[r²SCAN] SiTaTi (space group P3_212): density of states within about 0.2 eV of the Fermi level = 0.788 states/eV per atom